Computed values

r2SCAN predicts that cubic SrPd4Bi in F-43m, #216 has a V_zz(Sr) of 0.00 ×10²¹ V/m², a V_zz(Pd) of -8.01 ×10²¹ V/m², an EFG asymmetry parameter η at the Pd site of 0.00, a magnitude of the Pd quadrupole coupling constant of 128 MHz, a max. NQR freq. (Pd) of 38.4 MHz and a V_zz(Bi) of 0.00 ×10²¹ V/m².

r2SCAN+U+rVV10 predicts that cubic K4TlMn3Br12 in Im-3m, #229 has a V_zz(K) of 0.24 ×10²¹ V/m², an EFG asymmetry parameter η at the K site of 0.00, a magnitude of the K quadrupole coupling constant of 0.355 MHz, a max. NQR freq. (K) of 0.178 MHz, a V_zz(Tl) of 0.00 ×10²¹ V/m² and a V_zz(Mn) of -2.46 ×10²¹ V/m².

r2SCAN gives SrZrSi2O7 in C2 a V_zz(Sr) of 12.6 ×10²¹ V/m², an EFG asymmetry parameter η at the Sr site of 0.60, a magnitude of the Sr quadrupole coupling constant of 92.6 MHz, a max. NQR freq. (Sr) of 15.0 MHz, a V_zz(Zr) of -6.40 ×10²¹ V/m² and an EFG asymmetry parameter η at the Zr site of 0.43.

r2SCAN gives SrAg2Sn2 in C2/m a V_zz(Sr) of 1.28 ×10²¹ V/m², an EFG asymmetry parameter η at the Sr site of 0.09, a magnitude of the Sr quadrupole coupling constant of 9.45 MHz, a max. NQR freq. (Sr) of 1.57 MHz, a V_zz(Ag) of -0.95 ×10²¹ V/m² and an EFG asymmetry parameter η at the Ag site of 0.98.

r2SCAN gives rhombohedral Sc4NiPdCu2 in R-3m, #166 a V_zz(Ni) of 0.92 ×10²¹ V/m², an EFG asymmetry parameter η at the Ni site of 0.00, a magnitude of the Ni quadrupole coupling constant of 3.61 MHz, a max. NQR freq. (Ni) of 1.80 MHz, a V_zz(Pd) of -1.27 ×10²¹ V/m² and an EFG asymmetry parameter η at the Pd site of 0.00.

r2SCAN+rVV10 predicts that tetragonal BaRhGa in P4/nmm, #129 has a V_zz(Ba) of -3.07 ×10²¹ V/m², an EFG asymmetry parameter η at the Ba site of 0.00, a magnitude of the Ba quadrupole coupling constant of 17.5 MHz, a max. NQR freq. (Ba) of 8.77 MHz, a V_zz(Rh) of 7.36 ×10²¹ V/m² and an EFG asymmetry parameter η at the Rh site of 0.00.

r2SCAN+rVV10 gives triclinic C12H13CdCl2N5 in P-1, #2 a V_zz(Cd) of -2.98 ×10²¹ V/m² and an EFG asymmetry parameter η at the Cd site of 0.59.

r2SCAN+rVV10 gives monoclinic CsScIn2Br6 in P21/c, #14 a V_zz(Cs) of -7.43 ×10²¹ V/m², an EFG asymmetry parameter η at the Cs site of 0.87, a magnitude of the Cs quadrupole coupling constant of 0.616 MHz, a max. NQR freq. (Cs) of 0.121 MHz, a V_zz(Sc) of 0.76 ×10²¹ V/m² and an EFG asymmetry parameter η at the Sc site of 0.64.